{"compound": "breithauptite (NiSb)", "space_group": "#194", "system": "+1.5% uniaxial deformation along [0001]", "method": "PBEsol", "mean transverse strain [%]": -0.444}
{"compound": "ScAl2N3", "space_group": "P3m1", "system": "+2% uniaxial strain along [0001]", "method": "PBEsol", "mean transverse strain [%]": -0.397}
{"compound": "TiSiC₂", "space_group": "#156", "system": "+0.75% uniaxial deformation along [112̄0]", "method": "r2SCAN", "mean transverse strain [%]": -0.234}
{"compound": "calcite-type CdCO₃", "system": "-0.75% uniaxial deformation along [0001]", "method": "PBEsol", "mean transverse strain [%]": 0.207}